Simulation summary

the gas-phase dissociative ionization e⁻ + BiPh3 → BiPh2⁺ + Ph + 2 e⁻ was studied in B2GP-PLYP-D3(BJ)//ωB97X-D3(BJ) (remark: not checked against measurements), where its 0 K thermochemical threshold energy equals 9.39 eV.
N2* dissociation to 2 N* on Rh(111) pre-covered with 11.9 F atoms/nm² (1.01 nm² cell) was studied in r²SCAN+rVV10//rev-vdW-DF2 (remark: the same calculation in rev-vdW-DF2 missed its lab check on clean surfaces' barriers; the layer rearranges into a higher form than its reference, and a lower one may exist; the slab's lower magnetic state isn't used), where its intrinsic activation energy of the surface step, from the adsorbed reactant equals 4.58 eV, its activation barrier for the back reaction starting from separately adsorbed products equals 3.15 eV, its transition-state energy referenced to the vapor-phase reactant equals 3.95 eV and its change in transition-state energy from the clean surface, with both energies relative to the gas equals 2.50 eV.
V_O + 2H defect complex in low-density amorphous InGaZnO4 (5.24 g cm⁻³) (mean over sites, Fermi level at the conduction band minimum, against ½O2 and ½H2) was studied in DD-PBE0 (remark: a learned potential made the glass; not checked against measurements), where its ΔEf (charge +2) equals 4.18 eV and its ΔEf (charge 0) equals 3.85 eV.
Within LC-ωPBE-D3(BJ)/SMD//B3LYP-D4, the aqueous cleavage of the Ge-O bond of Ge(OH)2F-OGe(OH)3 (a cluster model of GeO2) by H3PO4 (3 further explicit waters, etchant at 1 mol/L, associative path) (remark: this method missed its lab check) is found to have a reactant-complex free energy at 25 °C, referenced to the free reactants of 1.4 kJ/mol, a free energy of the Ge–O bond-forming transition state TS1 relative to the isolated reactants at 25 °C of 10.4 kJ/mol, a relative Gibbs energy of intermediate 1 (adduct, 25 °C, separated reactants = 0) of -8.9 kJ/mol, a Gibbs free energy change from the isolated reactants to the second transition state (hydrogen transfer) at 25 °C of 15.2 kJ/mol, a Gibbs energy ΔG of the 2nd intermediate (addition complex) relative to the infinitely separated reactants at 25 °C of 7.4 kJ/mol and a free energy of the third transition state (Ge-O bond breaking) with respect to the isolated reactants at 25 °C of 35.3 kJ/mol.
Within HSE06 on r²SCAN geometries, a Ga atom (bonded to 4 O at 1.82 to 1.92 Å) in amorphous In-Ga-Zn-O (In:Ga:Zn = 1:3:2) (defect-free, quenched sample 2) (remark: such values missed their lab check; a learned potential made the glass) is found to have a C_Q(⁷¹Ga) of -10.9 MHz.
vanadium disilicide (10-11) (P6_222, no. 180) (outer planes as cut: Si/Si2/Si/VSi at depths of 0.0/0.6/1.2/1.7 Å) was studied in r²SCAN+rVV10//rev-vdW-DF2 (remark: not checked against measurements), where its E_surf (at mid-range chemical potentials) equals 2.5 J/m².
N on O's site in cubic Y2O3 (Ia-3) (charge 0, spin 1/2, about C1 symmetry, nucleus: O with 4 Y at 2.22 to 2.34 Å, 4.6 Å from the atom with the most spin) was studied in r²SCAN on HSE06 geometries (remark: in a test radical the isotropic part was over 25% off the all-electron value), where its a_iso(¹⁷O) equals -7.56 MHz and its ¹⁷O axial hyperfine parameter b with A∥ = a + 2b equals -3.38 MHz.
The v_V defect in vanadium trialuminide (I4/mmm, no. 139) (D022 structure) was studied in PBEsol + dilute-defect thermodynamics (remark: the same calculation in r2SCAN missed its lab check on diffusion in compounds), where its effective formation energy at 300 °C in the stoichiometric crystal equals 1.26 eV, its E_f^eff (300 °C, 0.2 at.% excess Al) equals 0.00 eV and its E_f^eff (300 °C, 0.2 at.% excess V) equals 2.21 eV.
the third transition state in the aqueous cleavage of the Si-N bond of Si(NHSiH3)(OSiH3)(OH)-NHSiH3 (a cluster model of silicon oxynitride) by water (helped by H3PO4) (3 further explicit waters, etchant at 1 mol/L, associative path; at this point: Si-N breaks) was studied in B3LYP-D4/C-PCM, where its Si–N(leaving group) distance equals 2.373 Å and its imag. freq. (abs. value) equals 97 cm⁻¹.
Within optB88-vdW//rev-vdW-DF2, the reaction CH3N(CH)NH2* → CH3NCH* + NH2* on Ru(0001) (remark: not checked against measurements) is found to have a ΔE of reaction with adsorbates at infinite separation of -1.67 eV.
Within transition-state theory on ωB97M-V//r²SCAN+rVV10, the reaction O-H* + Hf(OtBu)4 → O-Hf(OtBu)3* + tBuOH (Hf(OtBu)4 = tetrakis(tert-butoxo)hafnium) at a full inhibitor layer of trimethoxy(propyl)silane (bound by Si(nPr)(OMe)3 + H* → SiC5H13O2* + CH4O; 2.8 per nm²), less one molecule per cell, on amorphous SiO2 with 4.1 OH per 100 Å² of surface (1.45 nm² cell, gas at 10 Pa) (remark: not checked against measurements; crowded by its periodic images; one patch of a glass that a learned potential made; the slab has a lower form; with estimated vibrations) is found to have an Arrhenius parameter Ea for the rate constant from the adsorbed state at 250 °C of 1.36 eV and a log10 of the rate constant from the adsorbed state in s⁻¹ at 250 °C of -5.0.
the gas-phase reaction e + GeCl2(PH3) → PH3⁺ + GeCl2 + 2e was studied in ωB97M-V//ωB97X-D3(BJ) (remark: not checked against measurements), where its 0 K thermochemical threshold energy equals 10.18 eV.
The V_Al defect in theta-aluminium oxide (C2/m, no. 12) (charge +2, spin 3/2, on the Al site with 4 O at a mean 1.77 Å, about C1 symmetry, nucleus: O with 1 O at 1.32 Å and 2 Al at 1.92 to 2.10 Å, 5.35 Å from the atom with the most spin) was studied in PBEsol on HSE06 geometries (remark: a lower, rearranged state exists; the state is in doubt; the ground state is unsure), where its a_iso(¹⁷O) equals -4.97 MHz, its ¹⁷O axial hyperfine parameter b with A∥ = a + 2b equals -17.6 MHz, its ¹⁷O NQCC equals -13.6 MHz and its net unpaired spin inside the atomic Voronoi polyhedron equals 0.303 electrons.
Within r²SCAN (VASP), Sb on Si's site at the double Shockley stacking fault (6,2) on (0001) in SiC (P63mc) (4H polytype, Zhdanov numbers counted towards the Si face, charge +1, relative to its hexagonal site in the bulk on the polar fault's lower-energy side) (remark: not checked against measurements; uncertain by about 0.01 eV from the potential step across the fault) is found to have a segregation energy E_seg (negative if favorable) in locally cubic stacking, 0.9 Å from the fault center on the anion-face side of 0.121 eV, a site energy at 1.6 Å from the fault center toward the cation face (cubic stacking) of 0.186 eV, a segregation energy E_seg (negative if favorable) in locally cubic stacking, 3.5 Å from the fault center on the anion-face side of 0.053 eV, a site energy at 4.1 Å from the fault center toward the cation face (cubic stacking) of 0.256 eV and a site energy at 14.2 Å from the fault center toward the cation face (cubic stacking) of 0.284 eV.
Within CCSD(T)//ωB97X-D3(BJ), gaseous HfI (name: hafnium monoiodide) (remark: not checked against measurements; probably a little low, as the bonds to iodine come out too short) is found to have an electron affinity (vertical) of 0.65 eV and a negative-ion vertical detachment energy of 0.84 eV.
Within DFT (PBEsol), Ru_4 on Si(111):CH3, one CH3 per outermost Si atom (lowest form found, unreacted with the surface) (remark: the same calculation in r2SCAN+rVV10 missed its lab check; a much lower form may have been missed; rests on an intact structure that is metastable against reacting with the surface) is found to have a fragmentation energy into adsorbed clusters of 2 and 2 atoms of 5.83 eV.
Within r²SCAN+rVV10, a free-standing (001) film of 6 cation layers cut from polar orthorhombic (Pca21) Hf0.5Zr0.5O2 (polar axis c, Hf and Zr in alternate planes, with 1 × (O replaced by N on the positive face and O replaced by F on the negative face) per 26 Å² cell) (remark: not checked against measurements) is found to have a polar displacement at the film center normalized to the bulk value (along the bulk polar direction) of 109 %, a magnitude of the in-plane cation off-centering relative to the anions at the slab center of 0.014 Å and a polar displacement of cations relative to anions at the film center, toward the positive surface of 0.315 Å.
the gas-phase reaction Te(OMe)2 + NH3 → Te(NH2)(OMe) + MeOH was studied in ωB97M(2)//PBE0-D3(BJ) (remark: not checked against measurements), where its enthalpy of reaction at 298 K equals 8.2 kJ/mol.
the gas-phase ion-pair dissociation e⁻ + SnH2(CO) → SnH(CO)⁺ + H⁻ + e⁻ was studied in PBE0-D3(BJ)//ωB97X-D3(BJ) (remark: not checked against measurements), where its 0 K thermochemical threshold energy equals 9.04 eV.
Within r2SCAN meta-GGA, polar orthorhombic (Pca21) HfO2 with Sr on 3.12% of the cation sites and compensating vacancies on 1.56% of the O sites ((111) film at -1% biaxial strain, one quasi-random Hf31SrO63 cell, single domain, axis 1 the long one and 3 along the polarization as counted from fluorite) (remark: not checked against measurements) is found to have an elastic stiffness constant C44 of 95 GPa, an elastic stiffness constant C55 of 90 GPa and an elastic stiffness constant C66 of 128 GPa.
gaseous Pt(CO)2(SMe2) (name: dicarbonyl(dimethyl sulfide)platinum) was studied in binary-encounter-Bethe (BEB) theory on Hartree-Fock orbitals with an ωB97M-V threshold (remark: not checked against measurements; Hartree-Fock's electronic state may differ from DFT's), where its ⟨σ_ion v⟩ for Maxwellian electrons at kT_e = 2 eV equals 7e-16 m³/s, its ⟨σ_ion v⟩ for Maxwellian electrons at kT_e = 3 eV equals 4.7e-15 m³/s, its ⟨σ_ion v⟩ for Maxwellian electrons at kT_e = 5 eV equals 2.7e-14 m³/s and its ⟨σ_ion v⟩ for Maxwellian electrons at kT_e = 10 eV equals 1.4e-13 m³/s.
A surface Ni atom (bonded to 6 Al and 4 Ni, and to Cl of the adsorbate; 0.2 Å below the adsorbate-free surface's top heavy atom; one of 2 alike) beside reacted SiMeCl3 (split into CH3Cl2Si (on Ni) and Cl (on Al and Ni)) on clean NiAl(110) slab (coverage 1.08 per nm²) was studied in r²SCAN on r²SCAN+rVV10 geometries (remark: other products may be lower), where its initial-state Bader charge of Ni (no core hole) equals -1.42 e and its Bader charge of Ni with the core hole (hole charge included) equals -0.64 e.
Within DLPNO-CCSD(T)/CBS//B3LYP-D4 plus ωB97M-V/SMD solvation, the cleavage of the Ge–Si bond by aqueous F⁻ in the Ge(SiH3)(OH)2-SiH3 cluster model of SiGe (no further explicit waters, etchant at 1 mol/L, associative path) (remark: this method missed its lab check; with so few waters the separated reactants lie too high, so the etchant seems too reactive) is found to have a reactant-complex free energy at 25 °C, referenced to the free reactants of -24.7 kJ/mol, a free energy of the Ge–F bond-forming transition state TS1 relative to the isolated reactants at 25 °C of -11.7 kJ/mol, a relative Gibbs energy of intermediate 1 (adduct, 25 °C, separated reactants = 0) of -22.8 kJ/mol, a Gibbs energy of the Ge–Si cleavage transition state (TS2) at 25 °C measured from the reactants at infinite separation of 46.9 kJ/mol, a second-intermediate free energy referenced to the free reactants (bond broken, entering group bonded to the centre, 25 °C) of 40.8 kJ/mol and a G_rel of the 3rd TS (H transfer, T = 25 °C, zero at separated reactants) of 52.7 kJ/mol.
Within r²SCAN+rVV10, a surface Ir atom (bonded to 9 Ir, and to O of the adsorbate; 1.2 Å below the adsorbate-free surface's top heavy atom) beside intact adsorbed SiMe3(OMe) on Ir(111)-(2×2) with 0.25 ML of O in fcc sites (coverage 0.98 per nm²) (remark: a bond of the surface opens) is found to have a minimum Ir–Ir bond length of 2.67 Å, an Ir-Ir bond length (max) of 2.74 Å and a bond length between surface Ir and adsorbate O of 2.46 Å.
A Mo atom (in F4Mo; bonded to 4 F, and to 2 Si of the surface) of reacted MoF6 (split into F4Mo (on Si and Ti) and 2 × F (on Ti)) on clean (001)-oriented C54 TiSi2 surface (coverage 0.64 per nm²) was studied in PBEsol ΔSCF on r²SCAN+rVV10 geometries (remark: its lab check passed, but had no case like this; the thin slab distorts; the surface is metastable, as it has a lower form; its calibration, in a metal, may not carry over; other products may be lower; less sure for a transition metal in a compound), where its Mo 3d5/2 binding energy (referenced to the Fermi level, calibrated to one measured line) equals 229.01 eV.
Within PBE0-D3(BJ) on r²SCAN+rVV10 geometries, the reaction Si-O + NH3 → Si-NH2 + H-O of one molecule with one Si-O bond in organosilicate glass (SiCOH) with one methyl group to three Si (modelled as Si30C10O55H30) (at one 1.63 Å bond picked for a low transition state, with the attacked Si bonded to 4 O, and the leaving O to 2 Si at an angle of 126° to the bond) (remark: the same calculation in r2SCAN+rVV10 missed its lab check on reaction energies; the glass is a bond-switching model) is found to have an energy of the product minus that of the free molecule plus the empty glass of 0.23 eV.
Within HSE06 on r²SCAN geometries, an In atom (with a share of the trapped electrons; neighbours O at 2.09, 2.11, 2.11 and 2.13 Å; nearest metal In at 2.83 Å; 2.08 Å from the defect) at an O vacancy holding one H (charge -1; as H on metal; the missing O was bonded to 2 In and 1 Ga; nearest metals In at 1.8 Å, In at 2.1 Å, Ga at 2.1 Å, In at 3.7 Å and Ga at 3.7 Å) in a-InGaO (In:Ga = 1:1) (remark: such values missed their lab check, which had only other elements; a learned potential made the glass; metals trap two of the electrons, and in HSE06 such forms are almost never as stable as charge +1) is found to have a ¹¹⁵In quadrupolar coupling constant C_Q of 235 MHz and a quadrupole asymmetry parameter η of 0.58.
a short-circuited Ru(0001)/Hf0.5Zr0.5O2(111)/Ru(0001) capacitor with a polar Pca2_1 film (6 cation planes thick, ordered alloy, hcp Ru strained to fit the film, abrupt single-domain model, polarization counted from cubic fluorite, polarized from bottom to top, with one added O atom in the bottom electrode, one per 45 Å², neutral cell) was studied in RPBE on r²SCAN+rVV10 geometries (remark: not checked against measurements), where its formation energy of the added O (relative to O2 at 0 K, uncorrected) equals 0.77 eV.
a rutile-type TiO2–GeO2 superlattice with (100) interfaces (1 and 3 cation planes in turn, stress-free) was studied in r²SCAN+rVV10 (remark: not checked against measurements), where its relative energy vs. 0.25 rutile TiO2 + 0.75 rutile GeO2 equals 12.1 meV per formula unit.
Within DD-r²SCAN, vanadium (V, which isn't a vacancy) on C's site in C (Fd-3m) (in its lowest form at each charge) is found to have a relaxation volume ΔV_rel of the 0 charge state of 10.9 Å³, a biaxial strain coefficient of the defect formation energy ((001) plane, tensile positive), lowest value over all orientations, charge state 0 of -596 meV/%, a maximum dE_f/dε over defect orientations for biaxial tensile strain in the (001) plane, charge state 0 of -511 meV/%, a strain derivative of the defect formation energy for uniaxial stress along [110] (tensile strain positive), charge state 0, minimum over defect orientations of -295 meV/% and a maximum ∂E_form/∂ε over orientations, uniaxial tension along [110] with lateral relaxation, charge state 0 of -253 meV/%.
the Kr + Tl system (two neutral atoms in free space) (lowest electronic state found, spin-unrestricted) was studied in scalar-relativistic r²SCAN, where its ⟨S²⟩ at 0.35 Å equals 3.76, its ⟨S²⟩ at 0.4 Å equals 8.77, its ⟨S²⟩ at 0.45 Å equals 3.76, its ⟨S²⟩ at 0.5 Å equals 3.76, its ⟨S²⟩ at 0.6 Å equals 3.76 and its ⟨S²⟩ at 0.7 Å equals 3.76.
Within harmonic transition-state theory on optB88-vdW//rev-vdW-DF2, HCO* ⟶ CO* + H* at the Al-terminated (110) facet of γ-phase TiAl (remark: the same calculation in rev-vdW-DF2 missed its lab check on barriers) is found to have a base-10 logarithm of the forward reaction rate constant in s⁻¹ at 200 °C of 7.9, a base-10 logarithm of the forward reaction rate constant in s⁻¹ at 300 °C of 8.9, a base-10 logarithm of the forward reaction rate constant in s⁻¹ at 400 °C of 9.6 and a log₁₀(k_−1/s⁻¹), reverse step, per site with θ = 1 for each reacting adsorbate, T = 300 °C of 6.7.